[Meep, on r²SCAN+U with the gap of HSE06] AgCoPO4 (space group P-1): wire-grid polarizer extinction ratio at 193 nm = 9.9 dB, wire-grid transmittance T at λ = 193 nm = 56 %
[Meep, on r²SCAN+U with the gap of HSE06] Ni₄SrO₈ (space group R3̄m): wire-grid polarizer extinction ratio at 193 nm = 10.7 dB, wire-grid transmittance T at λ = 193 nm = 24 %
[Meep, on r²SCAN with the gap of G0W0@r²SCAN] Al2Mo3O12 (space group Pbcn), gap: G0W0, wavelength: 193, period: 100, width: 30, height: 150: wire-grid polarizer extinction ratio at 193 nm = 0.4 dB, wire-grid transmittance T at λ = 193 nm = 95 %
[Meep, on r²SCAN with the gap of HSE06] PbBi2Se4 (space group R-3m): wire-grid polarizer extinction ratio at 193 nm = 6.5 dB, wire-grid transmittance T at λ = 193 nm = 21 %
[Meep, on PBEsol] Pt₅Co₂₄ (space group I4̄3m), gap: HSE06, wavelength: 193, period: 100, width: 30, height: 150: wire-grid polarizer extinction ratio at 193 nm = 12.6 dB, wire-grid transmittance T at λ = 193 nm = 25 %
[Meep, on r²SCAN] AlAuY (space group Pnma), gap: HSE06, wavelength: 193, period: 100, width: 30, height: 150: wire-grid polarizer extinction ratio at 193 nm = 19.6 dB, wire-grid transmittance T at λ = 193 nm = 30 %
[Meep, on r²SCAN] Al₃FeSc₄ (space group P4/mmm): wire-grid polarizer extinction ratio at 193 nm = 19.0 dB, wire-grid transmittance T at λ = 193 nm = 32 %
[Meep, on r²SCAN] A-site-ordered perovskite Fe₄Cu₃TmO₁₂ (space group Im3̄): wire-grid polarizer extinction ratio at 193 nm = 11.2 dB, wire-grid transmittance T at λ = 193 nm = 39 %
[Meep, on r²SCAN with the gap of HSE06] alpha-strontium pyrovanadate: wire-grid polarizer extinction ratio at 193 nm = 25.2 dB, wire-grid transmittance T at λ = 193 nm = 34 %
[Meep, on r²SCAN with the gap of G0W0@r²SCAN] pseudowollastonite-type barium germanate, gap: G0W0, wavelength: 193, period: 100, width: 30, height: 150: wire-grid polarizer extinction ratio at 193 nm = 0.0 dB, wire-grid transmittance T at λ = 193 nm = 96 %
[an index that was given by hand] K4ZnBi2 (space group R-3m), gap: HSE06, wavelength: 193, period: 100, width: 30, height: 150 (remark: with an index that was given by hand): wire-grid polarizer extinction ratio at 193 nm = -1.5 dB, wire-grid transmittance T at λ = 193 nm = 12 %, n (film, λ = 193 nm) = 0.56, extinction coefficient k of the film at 193 nm = 1.25
[Meep, on r²SCAN+U with the gap of HSE06] Cr₂Sb₂O₁₁ (space group R3̄m): wire-grid polarizer extinction ratio at 193 nm = 27.5 dB, wire-grid transmittance T at λ = 193 nm = 30 %
[Meep, on r²SCAN+rVV10] InRh₂As (space group P2₁): wire-grid polarizer extinction ratio at 193 nm = 22.6 dB, wire-grid transmittance T at λ = 193 nm = 32 %
[Meep, on r²SCAN+rVV10] Sr3In8Sn3 (space group Immm): wire-grid polarizer extinction ratio at 193 nm = 3.6 dB, wire-grid transmittance T at λ = 193 nm = 26 %
[Meep, on r²SCAN+rVV10 with the gap of HSE06] MgCu₂GeTe₄ (space group I4̄2m): wire-grid polarizer extinction ratio at 193 nm = 26.2 dB, wire-grid transmittance T at λ = 193 nm = 30 %
[Meep, on r²SCAN+rVV10] InSrAs (space group Pnma): wire-grid polarizer extinction ratio at 193 nm = 11.2 dB, wire-grid transmittance T at λ = 193 nm = 25 %
[Meep, on r²SCAN] VTi₆O₁₂ (space group R3̄), gap: HSE06, wavelength: 193, period: 80, width: 24, height: 150: wire-grid polarizer extinction ratio at 193 nm = 55.5 dB, wire-grid transmittance T at λ = 193 nm = 32 %
[Meep, on r²SCAN] Tl5Hg2Te5 (space group C2/m), gap: HSE06, wavelength: 193, period: 100, width: 30, height: 150: wire-grid polarizer extinction ratio at 193 nm = 8.9 dB, wire-grid transmittance T at λ = 193 nm = 23 %
[Meep, on r²SCAN+rVV10] As4SeS2 (space group R-3m): wire-grid polarizer extinction ratio at 193 nm = 11.6 dB, wire-grid transmittance T at λ = 193 nm = 26 %
[Meep, on r²SCAN] Hg₃CuSe₄ (space group I4̄2m): wire-grid polarizer extinction ratio at 193 nm = 29.1 dB, wire-grid transmittance T at λ = 193 nm = 28 %
[Meep, on r²SCAN+U with the gap of HSE06] VCa₆O₈ (space group Fm3̄m): wire-grid polarizer extinction ratio at 193 nm = 7.9 dB, wire-grid transmittance T at λ = 193 nm = 62 %
[Meep, on r²SCAN] Ru₂Mn₆H (space group I4/mmm): wire-grid polarizer extinction ratio at 193 nm = 10.5 dB, wire-grid transmittance T at λ = 193 nm = 26 %
[Meep, on r²SCAN] Hf2RuAl3 (space group P63/mmc), gap: HSE06, wavelength: 193, period: 100, width: 30, height: 150: wire-grid polarizer extinction ratio at 193 nm = 26.1 dB, wire-grid transmittance T at λ = 193 nm = 30 %
[Meep, on r²SCAN] Ti₆N (space group P3̄1m): wire-grid polarizer extinction ratio at 193 nm = 15.0 dB, wire-grid transmittance T at λ = 193 nm = 28 %